Computed values

SrP$_{2}$ (space group P2$_{1}$/c, No. 14), mobile electrons
functional: HSE06 + SOC
highest power factor over relaxation time (300 K): 5.5 ×10¹⁰ W/(m K² s)

CsHSi$_{2}$O$_{5}$ (space group Pnma, No. 62), free holes
functional: HSE06 + SOC
remark: The holes are so heavy that they may hop rather than move in bands, which the calculation assumes
highest power factor over relaxation time (300 K): 9.2 ×10¹⁰ W/(m K² s)
highest power factor over relaxation time (600 K): 11 ×10¹⁰ W/(m K² s)
highest power factor over relaxation time (900 K): 11 ×10¹⁰ W/(m K² s)

Ca$_{3}$BO$_{3}$P (space group P6$_{3}$/mmc, No. 194), mobile electrons
functional: HSE06 + SOC
highest power factor over relaxation time (300 K): 14 ×10¹⁰ W/(m K² s)
highest power factor over relaxation time (600 K): 41 ×10¹⁰ W/(m K² s)
highest power factor over relaxation time (900 K): 63 ×10¹⁰ W/(m K² s)

BeCsF$_{3}$ (space group Pnma, No. 62), free holes
functional: HSE06 + SOC
remark: The holes are so heavy that they may hop rather than move in bands, which the calculation assumes
highest power factor over relaxation time (300 K): 9.8 ×10¹⁰ W/(m K² s)
highest power factor over relaxation time (600 K): 9.8 ×10¹⁰ W/(m K² s)
highest power factor over relaxation time (900 K): 9.3 ×10¹⁰ W/(m K² s)